Relaxed structures from a DFT study of these cases:
- a 2-atom Pd cluster on bare RuO2(110)
- a single Pd adatom on bare RuO2(110)
- a 3-atom Pd cluster on bare RuO2(110)
- a 4-atom Pd cluster on bare RuO2(110)
- a 5-atom Pd cluster on bare RuO2(110)
- a 6-atom Pd cluster on bare RuO2(110)

They can include metastable forms and reference structures, such as a clean host or a free molecule. Learned potentials proposed many of the starting structures, and made any amorphous part.

A slab (O72Pd4Ru36, net moment 3.5 μB), relaxed in PBEsol with the first 36 atoms held:
112
Lattice="11.253 0 0 -4.1649 10.4539 0 0 0 27.3" pbc="T T F"
O 0 0 2
O 8.684 1.742 2
O 6.114 3.484 2
O 3.544 5.227 2
O 0.975 6.969 2
O -1.595 8.711 2
O 2.367 0.725 3.229
Ru 4.342 0.871 3.229
Ru 9.968 0.871 3.229
O 6.316 1.017 3.229
O -0.202 2.467 3.229
Ru 1.772 2.613 3.229
Ru 7.399 2.613 3.229
O 3.747 2.759 3.229
O 8.481 4.21 3.229
Ru -0.797 4.356 3.229
Ru 4.829 4.356 3.229
O 1.177 4.502 3.229
O 5.912 5.952 3.229
Ru 2.259 6.098 3.229
Ru 7.886 6.098 3.229
O -1.393 6.244 3.229
O 3.342 7.694 3.229
Ru -0.31 7.84 3.229
Ru 5.316 7.84 3.229
O 7.291 7.986 3.229
O 0.772 9.437 3.229
Ru -2.88 9.582 3.229
Ru 2.747 9.582 3.229
O 4.721 9.728 3.229
O 0 0 4.457
O 8.684 1.742 4.457
O 6.114 3.484 4.457
O 3.544 5.227 4.457
O 0.975 6.969 4.457
O -1.595 8.711 4.457
O 4.337 0.878 5.107
O 1.772 2.618 5.109
O -0.792 4.356 5.108
O 7.896 6.1 5.108
O 5.319 7.842 5.112
O 2.75 9.594 5.109
Ru 5.628 0.002 6.31
Ru 3.055 1.746 6.315
Ru 0.489 3.484 6.319
Ru -2.075 5.227 6.311
Ru 6.599 6.973 6.314
Ru 4.034 8.715 6.318
Ru 0.004 0.001 6.401
O 1.972 0.139 6.363
O 6.715 1.611 6.378
Ru 8.682 1.746 6.396
O -0.6 1.881 6.369
O 4.147 3.35 6.38
Ru 6.114 3.49 6.404
O 8.082 3.627 6.365
O 1.579 5.091 6.377
Ru 3.547 5.231 6.392
O 5.516 5.368 6.358
O -0.987 6.835 6.379
Ru 0.98 6.971 6.403
O 2.947 7.11 6.364
O 7.692 8.577 6.381
Ru -1.59 8.713 6.4
O 0.378 8.848 6.362
O 5.121 10.319 6.379
O 4.335 0.867 7.527
O 1.768 2.611 7.541
O -0.791 4.355 7.541
O 7.892 6.095 7.515
O 5.327 7.832 7.544
O 2.722 9.582 7.523
O 0.053 0.022 8.323
O 8.689 1.794 8.314
O 6.124 3.517 8.334
O 3.555 5.249 8.31
O 0.977 6.992 8.327
O -1.551 8.733 8.323
O 4.742 9.75 9.315
Ru 4.342 0.895 9.395
Ru 1.777 2.63 9.406
Ru -0.764 4.372 9.41
Ru 7.918 6.109 9.377
Ru 2.774 9.612 9.432
Ru 9.979 0.89 9.55
O 6.288 1.031 9.503
O 3.728 2.76 9.545
O 5.97 5.985 9.542
O -1.385 6.234 9.541
O 3.357 7.761 9.493
Ru 5.333 7.891 9.469
O 7.314 7.96 9.508
O 2.383 0.765 9.595
O -0.186 2.497 9.595
Ru 7.404 2.636 9.605
O 8.531 4.242 9.585
Ru 4.818 4.38 9.611
O 1.197 4.496 9.57
Ru 2.306 6.123 9.598
Ru -0.282 7.869 9.619
O 0.813 9.501 9.605
Ru -2.862 9.58 9.609
O 6.101 3.482 10.664
O 1.003 6.981 10.652
O -1.586 8.701 10.7
O 8.592 1.613 10.783
O 7.001 10.313 10.763
O 3.593 5.31 10.877
Pd 4.84 6.682 11.663
Pd 3.654 10.426 11.735
Pd 5.816 9.099 11.885
Pd 3.716 8.338 13.154

A slab (O72Pd4Ru36, net moment 3 μB), relaxed in PBEsol with the first 36 atoms held:
112
Lattice="11.253 0 0 -4.1649 10.4539 0 0 0 27.3" pbc="T T F"
O 0 0 2
O 8.684 1.742 2
O 6.114 3.484 2
O 3.544 5.227 2
O 0.975 6.969 2
O -1.595 8.711 2
O 2.367 0.725 3.229
Ru 4.342 0.871 3.229
Ru 9.968 0.871 3.229
O 6.316 1.017 3.229
O -0.202 2.467 3.229
Ru 1.772 2.613 3.229
Ru 7.399 2.613 3.229
O 3.747 2.759 3.229
O 8.481 4.21 3.229
Ru -0.797 4.356 3.229
Ru 4.829 4.356 3.229
O 1.177 4.502 3.229
O 5.912 5.952 3.229
Ru 2.259 6.098 3.229
Ru 7.886 6.098 3.229
O -1.393 6.244 3.229
O 3.342 7.694 3.229
Ru -0.31 7.84 3.229
Ru 5.316 7.84 3.229
O 7.291 7.986 3.229
O 0.772 9.437 3.229
Ru -2.88 9.582 3.229
Ru 2.747 9.582 3.229
O 4.721 9.728 3.229
O 0 0 4.457
O 8.684 1.742 4.457
O 6.114 3.484 4.457
O 3.544 5.227 4.457
O 0.975 6.969 4.457
O -1.595 8.711 4.457
O 4.346 0.865 5.108
O 1.77 2.611 5.112
O -0.799 4.353 5.113
O 7.879 6.1 5.108
O 5.314 7.84 5.11
O 2.748 9.581 5.109
Ru 5.63 -0.001 6.314
Ru 3.055 1.741 6.315
Ru 0.485 3.481 6.323
Ru -2.082 5.224 6.315
Ru 6.599 6.971 6.314
Ru 4.03 8.71 6.322
O 1.969 0.134 6.379
O 6.711 1.606 6.364
Ru 8.678 1.742 6.397
O -0.604 1.875 6.38
O 4.143 3.346 6.361
Ru 6.111 3.484 6.404
O 8.079 3.621 6.379
O 1.574 5.087 6.37
Ru 3.546 5.223 6.393
O 5.515 5.363 6.372
O -0.994 6.83 6.361
Ru 0.971 6.969 6.394
O 2.941 7.103 6.378
O 7.692 8.57 6.364
Ru -1.594 8.708 6.403
O 0.372 8.85 6.372
O 5.119 10.315 6.371
Ru -4.163 10.449 6.397
O 4.347 0.875 7.529
O 1.793 2.601 7.536
O -0.816 4.371 7.536
O 7.888 6.104 7.529
O 5.316 7.845 7.539
O 2.751 9.583 7.539
O 8.63 1.726 8.317
O 6.079 3.466 8.328
O 3.565 5.207 8.309
O 0.949 6.981 8.309
O -1.599 8.672 8.328
O 7.092 10.398 8.318
O -0.219 2.442 9.315
Ru 4.34 0.848 9.396
Ru 1.742 2.571 9.447
Ru -0.825 4.312 9.447
O 1.168 4.488 9.411
Ru 7.865 6.088 9.396
Ru 5.314 7.834 9.407
Ru 2.742 9.578 9.407
O 2.395 0.718 9.533
Ru 9.961 0.861 9.545
O 8.464 4.232 9.533
O 3.353 7.711 9.513
O 6.296 0.981 9.596
Ru 7.38 2.616 9.612
O 3.705 2.7 9.597
Ru 4.779 4.336 9.628
O 5.903 5.967 9.563
Ru 2.287 6.137 9.552
O -1.433 6.184 9.597
Ru -0.311 7.787 9.628
O 7.265 7.954 9.596
O 0.789 9.435 9.563
Ru -2.87 9.566 9.611
O 4.707 9.707 9.583
O 6.09 3.477 10.672
O 3.473 5.171 10.746
O 0.951 6.883 10.743
O -1.593 8.687 10.674
O 0.098 0.146 10.766
O 8.783 1.887 10.768
Pd 1.073 4.349 11.453
Pd 0.787 1.675 11.892
Pd 9.95 3.095 11.892
Pd 0.49 3.482 13.699

A slab (O72Pd4Ru36, net moment 8.4 μB), relaxed in r2SCAN+rVV10 with the first 36 atoms held:
112
Lattice="11.253 0 0 -4.1649 10.4539 0 0 0 27.3" pbc="T T F"
O 0 0 2
O 8.684 1.742 2
O 6.114 3.484 2
O 3.544 5.227 2
O 0.975 6.969 2
O -1.595 8.711 2
O 2.367 0.725 3.229
Ru 4.342 0.871 3.229
Ru 9.968 0.871 3.229
O 6.316 1.017 3.229
O -0.202 2.467 3.229
Ru 1.772 2.613 3.229
Ru 7.399 2.613 3.229
O 3.747 2.759 3.229
O 8.481 4.21 3.229
Ru -0.797 4.356 3.229
Ru 4.829 4.356 3.229
O 1.177 4.502 3.229
O 5.912 5.952 3.229
Ru 2.259 6.098 3.229
Ru 7.886 6.098 3.229
O -1.393 6.244 3.229
O 3.342 7.694 3.229
Ru -0.31 7.84 3.229
Ru 5.316 7.84 3.229
O 7.291 7.986 3.229
O 0.772 9.437 3.229
Ru -2.88 9.582 3.229
Ru 2.747 9.582 3.229
O 4.721 9.728 3.229
O 0 0 4.457
O 8.684 1.742 4.457
O 6.114 3.484 4.457
O 3.544 5.227 4.457
O 0.975 6.969 4.457
O -1.595 8.711 4.457
O 4.344 0.87 5.104
O 1.776 2.611 5.099
O -0.799 4.357 5.107
O 7.888 6.097 5.107
O 5.313 7.842 5.099
O 2.745 9.584 5.104
Ru 5.627 0 6.338
Ru 3.059 1.741 6.326
Ru 0.48 3.489 6.333
Ru -2.082 5.227 6.348
Ru 6.608 6.964 6.333
Ru 4.029 8.713 6.327
Ru 0 0 6.406
O 1.972 0.15 6.371
O 6.709 1.595 6.386
Ru 8.686 1.738 6.413
O -0.595 1.887 6.374
O 4.135 3.339 6.371
Ru 6.11 3.485 6.413
O 8.088 3.629 6.385
O 1.571 5.081 6.374
Ru 3.544 5.227 6.406
O 5.518 5.372 6.374
O -0.999 6.824 6.385
Ru 0.979 6.969 6.413
O 2.954 7.114 6.371
O 7.684 8.566 6.374
Ru -1.597 8.715 6.413
O 0.38 8.858 6.386
O 5.116 10.303 6.371
O 4.342 0.871 7.582
O 1.772 2.614 7.566
O -0.768 4.335 7.579
O 7.856 6.118 7.579
O 5.317 7.84 7.566
O 2.747 9.582 7.582
O 0 0 8.342
O 8.694 1.684 8.336
O 6.057 3.472 8.336
O 3.544 5.227 8.342
O 1.032 6.981 8.336
O -1.605 8.769 8.336
O 8.462 4.181 9.293
O -1.373 6.272 9.293
Ru 4.336 0.875 9.44
Ru 1.764 2.619 9.416
Ru 5.325 7.834 9.416
Ru 2.752 9.579 9.44
Ru 7.386 2.595 9.549
Ru -0.841 4.385 9.532
Ru 7.93 6.068 9.532
Ru -0.298 7.858 9.549
O 2.373 0.752 9.64
O 6.305 1 9.631
O -0.186 2.492 9.641
O 3.724 2.744 9.64
O 1.16 4.477 9.641
O 5.929 5.976 9.641
O 3.364 7.709 9.64
O 7.274 7.961 9.641
O 0.784 9.454 9.631
O 4.715 9.702 9.64
Ru 9.987 0.861 9.663
Ru 4.813 4.369 9.663
Ru 2.275 6.084 9.663
Ru -2.898 9.592 9.663
O 0 0 10.806
O 8.732 1.786 10.808
O 6.137 3.546 10.808
O 3.544 5.227 10.806
O 0.952 6.907 10.808
O -1.644 8.667 10.808
Pd 9.505 3.476 11.824
Pd 7.42 4.89 11.824
Pd -0.332 5.564 11.824
Pd -2.417 6.978 11.824

A slab (O72Pd4Ru36, net moment 3.5 μB), relaxed in RPBE with the first 36 atoms held:
112
Lattice="11.253 0 0 -4.1649 10.4539 0 0 0 27.3" pbc="T T F"
O 0 0 2
O 8.684 1.742 2
O 6.114 3.484 2
O 3.544 5.227 2
O 0.975 6.969 2
O -1.595 8.711 2
O 2.367 0.725 3.229
Ru 4.342 0.871 3.229
Ru 9.968 0.871 3.229
O 6.316 1.017 3.229
O -0.202 2.467 3.229
Ru 1.772 2.613 3.229
Ru 7.399 2.613 3.229
O 3.747 2.759 3.229
O 8.481 4.21 3.229
Ru -0.797 4.356 3.229
Ru 4.829 4.356 3.229
O 1.177 4.502 3.229
O 5.912 5.952 3.229
Ru 2.259 6.098 3.229
Ru 7.886 6.098 3.229
O -1.393 6.244 3.229
O 3.342 7.694 3.229
Ru -0.31 7.84 3.229
Ru 5.316 7.84 3.229
O 7.291 7.986 3.229
O 0.772 9.437 3.229
Ru -2.88 9.582 3.229
Ru 2.747 9.582 3.229
O 4.721 9.728 3.229
O 0 0 4.457
O 8.684 1.742 4.457
O 6.114 3.484 4.457
O 3.544 5.227 4.457
O 0.975 6.969 4.457
O -1.595 8.711 4.457
O 4.342 0.871 5.147
O 1.772 2.613 5.149
O 5.317 7.84 5.15
O 2.747 9.582 5.147
O -0.8 4.357 5.159
O 7.889 6.096 5.159
Ru 5.627 0 6.396
O 1.968 0.142 6.434
O 6.712 1.601 6.434
Ru 3.057 1.742 6.39
O -0.599 1.882 6.442
O 4.139 3.346 6.433
Ru 0.479 3.49 6.408
O 8.086 3.627 6.444
O 1.574 5.086 6.441
Ru -2.082 5.227 6.421
O 5.514 5.367 6.44
O -0.997 6.826 6.444
Ru 6.61 6.963 6.408
O 2.949 7.107 6.434
O 7.688 8.571 6.441
Ru 4.032 8.711 6.39
O 0.377 8.853 6.435
O 5.121 10.311 6.434
Ru 0 0 6.478
Ru 8.685 1.741 6.464
Ru 6.112 3.486 6.461
Ru 3.544 5.227 6.479
Ru 0.977 6.968 6.463
Ru -1.596 8.713 6.463
O 4.345 0.869 7.662
O 1.771 2.614 7.653
O -0.78 4.344 7.688
O 7.869 6.11 7.688
O 5.317 7.839 7.654
O 2.744 9.585 7.662
O 0.001 0 8.448
O 8.692 1.713 8.42
O 6.081 3.483 8.415
O 3.545 5.227 8.45
O 1.007 6.97 8.416
O -1.604 8.741 8.418
Ru 4.349 0.865 9.558
Ru 1.781 2.608 9.551
O 8.469 4.193 9.55
O -1.38 6.261 9.55
Ru 5.308 7.846 9.551
Ru 2.74 9.588 9.558
O 2.391 0.739 9.745
O 6.31 1.008 9.75
O -0.167 2.49 9.739
Ru 7.392 2.611 9.708
O 3.744 2.732 9.746
Ru -0.822 4.372 9.677
O 1.168 4.461 9.74
O 5.921 5.992 9.741
Ru 7.911 6.082 9.678
O 3.346 7.722 9.745
Ru -0.305 7.844 9.707
O 7.256 7.963 9.74
O 0.779 9.445 9.75
O 4.698 9.715 9.744
Ru 9.96 0.889 9.773
Ru 4.853 4.352 9.775
Ru 2.237 6.101 9.774
Ru -2.87 9.564 9.774
O 3.545 5.226 10.844
O 0.001 0 10.851
O 8.731 1.835 11
O 6.18 3.565 11.012
O 0.908 6.889 11.008
O -1.643 8.619 11.003
Pd 9.519 3.437 12.141
Pd 7.381 4.891 12.144
Pd -0.292 5.563 12.143
Pd -2.43 7.016 12.142

A slab (O72Pd4Ru36, net moment 7.6 μB), relaxed in r2SCAN+rVV10 with the first 36 atoms held:
112
Lattice="11.253 0 0 -4.1649 10.4539 0 0 0 27.3" pbc="T T F"
O 0 0 2
O 8.684 1.742 2
O 6.114 3.484 2
O 3.544 5.227 2
O 0.975 6.969 2
O -1.595 8.711 2
O 2.367 0.725 3.229
Ru 4.342 0.871 3.229
Ru 9.968 0.871 3.229
O 6.316 1.017 3.229
O -0.202 2.467 3.229
Ru 1.772 2.613 3.229
Ru 7.399 2.613 3.229
O 3.747 2.759 3.229
O 8.481 4.21 3.229
Ru -0.797 4.356 3.229
Ru 4.829 4.356 3.229
O 1.177 4.502 3.229
O 5.912 5.952 3.229
Ru 2.259 6.098 3.229
Ru 7.886 6.098 3.229
O -1.393 6.244 3.229
O 3.342 7.694 3.229
Ru -0.31 7.84 3.229
Ru 5.316 7.84 3.229
O 7.291 7.986 3.229
O 0.772 9.437 3.229
Ru -2.88 9.582 3.229
Ru 2.747 9.582 3.229
O 4.721 9.728 3.229
O 0 0 4.457
O 8.684 1.742 4.457
O 6.114 3.484 4.457
O 3.544 5.227 4.457
O 0.975 6.969 4.457
O -1.595 8.711 4.457
O 4.34 0.879 5.099
O 1.774 2.621 5.102
O -0.79 4.359 5.101
O 7.893 6.101 5.1
O 5.318 7.843 5.104
O 2.753 9.59 5.102
Ru 5.633 0.003 6.324
Ru 3.058 1.748 6.325
Ru 0.491 3.488 6.332
Ru -2.076 5.23 6.322
Ru 6.595 6.974 6.331
Ru 4.037 8.715 6.339
Ru 0.008 0.003 6.417
O 1.981 0.15 6.364
O 6.713 1.601 6.379
Ru 8.687 1.75 6.413
O -0.59 1.892 6.38
O 4.143 3.341 6.386
Ru 6.118 3.489 6.406
O 8.091 3.638 6.366
O 1.572 5.087 6.392
Ru 3.548 5.231 6.424
O 5.521 5.375 6.372
O -0.998 6.829 6.381
Ru 0.976 6.976 6.415
O 2.952 7.119 6.381
O 7.686 8.568 6.383
Ru -1.591 8.717 6.412
O 0.381 8.862 6.366
O 5.118 10.312 6.39
O 4.337 0.865 7.563
O 1.772 2.613 7.576
O -0.796 4.355 7.576
O 7.89 6.096 7.557
O 5.33 7.827 7.575
O 2.715 9.579 7.559
O 0.062 0.018 8.342
O 8.687 1.799 8.337
O 6.13 3.503 8.343
O 0.966 6.992 8.347
O -1.572 8.74 8.346
O 3.559 5.229 8.351
O 4.74 9.744 9.346
Ru 4.34 0.883 9.414
Ru 1.774 2.625 9.43
Ru -0.779 4.364 9.43
Ru 7.913 6.098 9.406
O 3.341 7.743 9.522
Ru 5.328 7.875 9.502
Ru 2.764 9.6 9.47
Ru 9.975 0.874 9.554
O 6.287 1.028 9.576
O 3.735 2.752 9.604
Ru 4.852 4.345 9.638
O 1.183 4.503 9.632
O 5.96 5.964 9.61
Ru 2.26 6.139 9.614
O -1.386 6.236 9.617
O 7.311 7.956 9.578
O 2.38 0.756 9.67
O -0.191 2.483 9.657
Ru 7.389 2.625 9.673
O 8.517 4.229 9.665
Ru -0.3 7.865 9.686
O 0.799 9.478 9.671
Ru -2.854 9.564 9.673
O 8.588 1.645 10.823
O 6.117 3.467 10.8
O 3.592 5.286 10.802
O 0.976 7.006 10.777
O -1.598 8.702 10.819
O 7.051 10.339 10.818
Pd 4.799 6.684 11.718
Pd 3.642 10.387 11.774
Pd 5.811 9.098 11.958
Pd 3.662 8.31 13.217

A slab (O72Pd4Ru36, net moment 4 μB), relaxed in RPBE with the first 36 atoms held:
112
Lattice="11.253 0 0 -4.1649 10.4539 0 0 0 27.3" pbc="T T F"
O 0 0 2
O 8.684 1.742 2
O 6.114 3.484 2
O 3.544 5.227 2
O 0.975 6.969 2
O -1.595 8.711 2
O 2.367 0.725 3.229
Ru 4.342 0.871 3.229
Ru 9.968 0.871 3.229
O 6.316 1.017 3.229
O -0.202 2.467 3.229
Ru 1.772 2.613 3.229
Ru 7.399 2.613 3.229
O 3.747 2.759 3.229
O 8.481 4.21 3.229
Ru -0.797 4.356 3.229
Ru 4.829 4.356 3.229
O 1.177 4.502 3.229
O 5.912 5.952 3.229
Ru 2.259 6.098 3.229
Ru 7.886 6.098 3.229
O -1.393 6.244 3.229
O 3.342 7.694 3.229
Ru -0.31 7.84 3.229
Ru 5.316 7.84 3.229
O 7.291 7.986 3.229
O 0.772 9.437 3.229
Ru -2.88 9.582 3.229
Ru 2.747 9.582 3.229
O 4.721 9.728 3.229
O 0 0 4.457
O 8.684 1.742 4.457
O 6.114 3.484 4.457
O 3.544 5.227 4.457
O 0.975 6.969 4.457
O -1.595 8.711 4.457
O 4.345 0.876 5.147
O 1.772 2.618 5.144
O -0.796 4.356 5.147
O 7.893 6.097 5.148
O 5.315 7.84 5.15
O 2.749 9.593 5.151
Ru 5.631 0.002 6.397
O 1.979 0.141 6.426
Ru 3.057 1.744 6.386
O -0.596 1.884 6.428
O 4.144 3.344 6.447
Ru 0.486 3.485 6.393
O 1.571 5.087 6.439
Ru -2.076 5.226 6.392
O 5.517 5.369 6.429
Ru 6.595 6.97 6.393
O 2.946 7.116 6.439
O 7.692 8.566 6.431
Ru 4.033 8.712 6.401
O 0.376 8.852 6.443
O 5.118 10.312 6.443
Ru -4.157 10.45 6.448
O 6.717 1.607 6.457
Ru 8.69 1.742 6.486
Ru 6.112 3.489 6.483
O 8.085 3.624 6.458
Ru 3.544 5.229 6.456
O -0.992 6.833 6.46
Ru 0.977 6.97 6.481
Ru -1.592 8.715 6.483
O 7.89 6.099 7.641
O 4.331 0.869 7.655
O 1.767 2.61 7.659
O -0.791 4.35 7.669
O 5.328 7.835 7.665
O 2.729 9.585 7.654
O 0.038 0.01 8.396
O 3.546 5.238 8.409
O 8.697 1.767 8.461
O 6.111 3.507 8.455
O 0.97 6.979 8.451
O -1.573 8.738 8.454
Ru 1.769 2.625 9.546
Ru 7.904 6.1 9.532
Ru 4.324 0.891 9.555
Ru -0.772 4.354 9.571
Ru 5.317 7.86 9.638
Ru 2.767 9.604 9.601
O 4.747 9.719 9.566
Ru 10.03 0.825 9.745
O 6.277 1.024 9.682
O 3.716 2.764 9.742
O 8.517 4.231 9.745
O 5.952 5.97 9.703
O -1.394 6.223 9.712
O 3.342 7.743 9.661
O 7.283 7.961 9.71
O 2.357 0.766 9.781
O -0.183 2.474 9.781
Ru 7.385 2.627 9.76
Ru 4.782 4.406 9.796
O 1.193 4.487 9.765
Ru 2.32 6.096 9.785
Ru -0.299 7.859 9.77
O 0.799 9.489 9.764
Ru -2.943 9.609 9.815
O 8.629 1.613 10.942
O 6.086 3.502 10.86
O 1.003 6.97 10.859
O -1.616 8.726 10.861
O 3.592 5.326 11.166
O 7.045 10.357 11.153
Pd 7.812 0.011 12.047
Pd 4.778 6.839 11.979
Pd 5.868 9.199 12.432
Pd 3.672 8.42 13.663

A slab (O72Pd5Ru36, net moment 2.3 μB), relaxed in PBEsol with the first 36 atoms held:
113
Lattice="11.253 0 0 -4.1649 10.4539 0 0 0 27.3" pbc="T T F"
O 0 0 2
O 8.684 1.742 2
O 6.114 3.484 2
O 3.544 5.227 2
O 0.975 6.969 2
O -1.595 8.711 2
O 2.367 0.725 3.229
Ru 4.342 0.871 3.229
Ru 9.968 0.871 3.229
O 6.316 1.017 3.229
O -0.202 2.467 3.229
Ru 1.772 2.613 3.229
Ru 7.399 2.613 3.229
O 3.747 2.759 3.229
O 8.481 4.21 3.229
Ru -0.797 4.356 3.229
Ru 4.829 4.356 3.229
O 1.177 4.502 3.229
O 5.912 5.952 3.229
Ru 2.259 6.098 3.229
Ru 7.886 6.098 3.229
O -1.393 6.244 3.229
O 3.342 7.694 3.229
Ru -0.31 7.84 3.229
Ru 5.316 7.84 3.229
O 7.291 7.986 3.229
O 0.772 9.437 3.229
Ru -2.88 9.582 3.229
Ru 2.747 9.582 3.229
O 4.721 9.728 3.229
O 0 0 4.457
O 8.684 1.742 4.457
O 6.114 3.484 4.457
O 3.544 5.227 4.457
O 0.975 6.969 4.457
O -1.595 8.711 4.457
O 4.342 0.857 5.111
O 1.771 2.591 5.109
O -0.805 4.344 5.108
O 7.865 6.088 5.109
O 5.304 7.835 5.111
O 2.741 9.573 5.112
Ru 3.051 1.734 6.321
Ru 0.49 3.472 6.31
Ru 9.158 5.224 6.31
Ru 6.596 6.96 6.321
Ru 4.025 8.706 6.324
Ru 1.46 10.445 6.323
O 1.964 0.127 6.393
O 6.707 1.597 6.363
Ru 8.677 1.733 6.393
O -0.605 1.869 6.392
O 4.135 3.34 6.359
Ru 6.102 3.477 6.395
O 8.074 3.614 6.39
O 1.573 5.078 6.357
Ru 3.537 5.218 6.405
O 5.505 5.356 6.395
O -1.004 6.825 6.355
Ru 0.967 6.957 6.384
O 2.938 7.096 6.389
O 7.687 8.562 6.361
Ru -1.601 8.701 6.404
O 0.366 8.84 6.391
O 5.116 10.306 6.361
Ru 7.086 10.439 6.395
O 4.342 0.869 7.54
O 1.804 2.62 7.543
O -0.777 4.385 7.497
O 7.88 6.13 7.542
O 5.314 7.839 7.54
O 2.746 9.582 7.555
O 8.62 1.648 8.315
O 6.028 3.431 8.323
O 3.506 5.173 8.342
O 0.945 6.926 8.298
O -1.631 8.656 8.34
O 7.07 10.354 8.322
O -0.246 2.416 9.261
O 8.45 4.15 9.26
Ru 4.316 0.823 9.405
Ru -0.855 4.271 9.378
Ru 5.281 7.798 9.405
Ru 2.726 9.552 9.424
O 2.368 0.681 9.51
Ru 9.946 0.822 9.549
Ru 1.726 2.54 9.471
Ru 7.362 2.574 9.549
O 5.87 5.936 9.51
Ru 7.836 6.029 9.47
O 3.318 7.683 9.542
O 0.771 9.411 9.541
O 6.273 0.966 9.619
Ru 4.787 4.31 9.622
O 1.128 4.427 9.604
Ru 2.207 6.096 9.6
O -1.445 6.171 9.601
Ru -0.293 7.792 9.6
Ru -2.906 9.526 9.62
O 4.69 9.669 9.618
O 3.694 2.672 9.652
O 7.229 7.904 9.652
O 3.483 5.184 10.684
O -1.612 8.642 10.682
O 0.068 0.125 10.797
O 8.738 1.821 10.756
O 6.209 3.597 10.797
O 0.897 6.856 10.877
Pd 0.659 1.847 11.746
Pd 0.918 4.443 11.724
Pd 7.6 4.78 11.744
Pd -1.327 5.967 11.721
Pd 9.741 3.29 11.752

A slab (O72Pd5Ru36, net moment 3.3 μB), relaxed in PBEsol with the first 36 atoms held:
113
Lattice="11.253 0 0 -4.1649 10.4539 0 0 0 27.3" pbc="T T F"
O 0 0 2
O 8.684 1.742 2
O 6.114 3.484 2
O 3.544 5.227 2
O 0.975 6.969 2
O -1.595 8.711 2
O 2.367 0.725 3.229
Ru 4.342 0.871 3.229
Ru 9.968 0.871 3.229
O 6.316 1.017 3.229
O -0.202 2.467 3.229
Ru 1.772 2.613 3.229
Ru 7.399 2.613 3.229
O 3.747 2.759 3.229
O 8.481 4.21 3.229
Ru -0.797 4.356 3.229
Ru 4.829 4.356 3.229
O 1.177 4.502 3.229
O 5.912 5.952 3.229
Ru 2.259 6.098 3.229
Ru 7.886 6.098 3.229
O -1.393 6.244 3.229
O 3.342 7.694 3.229
Ru -0.31 7.84 3.229
Ru 5.316 7.84 3.229
O 7.291 7.986 3.229
O 0.772 9.437 3.229
Ru -2.88 9.582 3.229
Ru 2.747 9.582 3.229
O 4.721 9.728 3.229
O 0 0 4.457
O 8.684 1.742 4.457
O 6.114 3.484 4.457
O 3.544 5.227 4.457
O 0.975 6.969 4.457
O -1.595 8.711 4.457
O 4.337 0.867 5.113
O 1.762 2.612 5.115
O -0.804 4.357 5.111
O 7.882 6.091 5.111
O 5.316 7.829 5.11
O 2.745 9.563 5.109
Ru 3.049 1.745 6.324
Ru 0.487 3.48 6.326
Ru 9.166 5.226 6.321
Ru 6.6 6.963 6.322
Ru 4.028 8.707 6.318
Ru 1.463 10.443 6.316
Ru 11.244 -0.001 6.387
O 1.966 0.136 6.379
O 6.715 1.596 6.36
Ru 8.682 1.736 6.405
O -0.605 1.877 6.374
O 4.141 3.344 6.367
Ru 6.114 3.475 6.388
O 8.084 3.613 6.376
O 1.574 5.083 6.366
Ru 3.54 5.224 6.407
O 5.509 5.358 6.385
O -0.995 6.827 6.367
Ru 0.974 6.961 6.398
O 2.941 7.103 6.38
O 7.682 8.572 6.356
Ru -1.602 8.709 6.393
O 0.368 8.844 6.383
O 5.112 10.313 6.356
O 4.362 0.876 7.52
O -0.801 4.35 7.538
O 5.317 7.84 7.537
O 2.773 9.589 7.54
O 1.747 2.634 7.565
O 7.886 6.099 7.551
O 8.676 1.712 8.337
O 6.137 3.459 8.3
O 3.511 5.225 8.34
O 0.971 6.921 8.324
O -1.653 8.642 8.309
O 7.024 10.434 8.301
O 2.35 0.699 9.321
Ru 4.308 0.844 9.425
O 3.746 2.732 9.354
Ru -0.817 4.332 9.402
Ru 7.871 6.08 9.423
Ru 5.306 7.811 9.4
O 0.746 9.428 9.353
Ru 1.78 2.584 9.509
Ru 4.839 4.317 9.544
O 3.364 7.678 9.548
Ru -0.332 7.817 9.535
Ru -2.924 9.573 9.539
Ru 2.722 9.55 9.465
Ru 9.969 0.84 9.624
O 6.287 0.95 9.559
O -0.201 2.482 9.573
Ru 7.37 2.588 9.606
O 8.474 4.213 9.567
O 1.118 4.476 9.633
O 5.912 5.937 9.56
Ru 2.244 6.091 9.62
O -1.411 6.198 9.591
O 7.259 7.955 9.596
O 4.685 9.667 9.632
O 8.665 1.715 10.649
O 3.482 5.086 10.742
O -1.559 8.786 10.705
O 0.097 0.115 10.828
O 6.026 3.35 10.821
O 1.054 7.18 10.791
Pd 1.442 1.324 11.826
Pd 4.888 1.932 11.801
Pd 2.824 3.429 11.807
Pd 1.629 8.923 11.756
Pd -0.633 10.28 11.767
